Crystal & Symmetry & Method & Compression modulus [GPa] \\
\hline
BaGaBO3F2 & P-62c & SevenNet-0 (machine-learned potential) & 64 \\
In3GaP4 & P-43m & PET-OMat-S (machine-learned potential) & 62 \\